Computed values

* Eu2ZnSb2 [Pmmn]: r2SCAN density 6.80 g/cm³, energy above competing phases 7 meV/atom, cohesive energy 3.19 eV/atom, states at Fermi level 0.26 per eV per atom